Simulation summary

Within DFT-PBEsol, FeCo2Ga4 (I4/mmm) (-1.2% biaxial strain in the (001) plane) is found to have a highest spin moment of any atom of 0.000 μB, a strain energy of 2.401 meV/atom, an average of the two in-plane principal stresses (tension taken as positive) of -2.475 GPa and a spin polarisation in the vicinity of the Fermi level of -14.10 %.

In experiments on unstrained CdAs2 (I4122), a = 7.95, c = 4.67 Å (powder, X-ray diffraction) and the density is 5.86 g/cm³ (293 K). tetragonal cadmium diarsenide (I4₁22, no. 98) (-0.8% (100) biaxial strain) was studied in hybrid DFT (HSE06), where its c-axis lattice parameter equals 4.664 angstrom, its calculated density equals 5.735 g/cm3, its mean nearest-neighbour distance equals 2.525 angstrom, its shortest As–neighbor distance in the first coordination shell equals 2.430 angstrom, its longest As–X distance (X = first-shell neighbor) equals 2.722 angstrom and its strain perpendicular to the (100) plane equals 1.099 %.

Within DFT (r2SCAN), ZrCo5 (P6/mmm) (remark: without LO-TO splitting) is found to have a highest-frequency Γ mode without LO–TO splitting of 326 cm⁻¹.

Within EAM (force field), tetragonal AgMo₄ (I4/m, no. 87) (remark: without LO-TO splitting) is found to have a highest-frequency Γ mode without LO–TO splitting of 251 cm⁻¹.

Within DFT-PBEsol, triclinic ordered CuInSeTe₀.₅S₀.₅ (P1, no. 1) is found to have a volume of 24.5 Å³ per atom.

Within HSE06+D3(BJ), Hf2N2BrI (Pmm2) is found to have a calculated smallest valence-to-conduction band gap at the same k-point of 2.734 eV.

tetragonal ordered AgAl₀.₅Ga₀.₅S₂ (I4̄, no. 82) was studied in DFT (r2SCAN), where its electron effective mass equals 0.22 m_e.

monoclinic TiW₂S₅Te (Cm, no. 8) was studied in HLE17 (remark: doubtful), where its electron effective mass equals 2.47 m_e.

orthorhombic PdZrSi (Pnma, no. 62) (+4.5% (001) biaxial strain) was studied in hybrid DFT (HSE06), where its calculated band-gap energy equals 0.00 eV.

Within DFT-PBEsol, CdSnSTe (P1) is found to have a formation energy from the elements of -0.35 eV per atom.

Within LAK, tetragonal potassium hexabromotitanate(IV) (I4/m, no. 87) (remark: doubtful) is found to have an electron effective mass of 2.42 m_e.

trigonal MoHfCN (P3m1, no. 156) was studied in DFT (r2SCAN), where its calculated density equals 10.98 g/cm3, its mean nearest-neighbour distance equals 2.223 angstrom, its a-axis length equals 3.041 angstrom, its c-axis lattice parameter equals 11.35 angstrom and its average distance from the Hf site to its 6 nearest neighbors equals 2.298 angstrom.

Within r2SCAN+D3(BJ), tetrafluoromethane phase II (under an applied pressure of 1.5 GPa) is found to have a calculated smallest valence-to-conduction band gap at the same k-point of 10.79 eV.

orthorhombic V₂ZrC (Cmcm, no. 63) (-1.2% (010) biaxial strain) was studied in PET-OMat-S (machine-learned potential), where its strain energy equals 4.266 meV/atom and its average of the two in-plane principal stresses (tension taken as positive) equals -4.414 GPa.

Hg3ZnS2Se2 (Cmm2) was studied in Stillinger-Weber (force field) (remark: without LO-TO splitting), where its highest-frequency Γ mode without LO–TO splitting equals 400 cm⁻¹.

cubic Ru₂CoSb (Fm3̄m, no. 225) was studied in DFT-PBEsol, where its magnetic moment per atom equals 0.68 μB per atom.